Computed values

## Mg2Ga4Ge (I4/mmm, #139)
r²SCAN results
nearest neighbours (Ga–Ga): 2.55 Å
nearest neighbours (Ga–Ge): 2.74 Å
nearest neighbours (Mg–Ge): 2.88 Å

## AgAs (P212121, #19)
r²SCAN results
nearest neighbours (As–As): 2.48 Å
nearest neighbours (Ag–As): 2.62 Å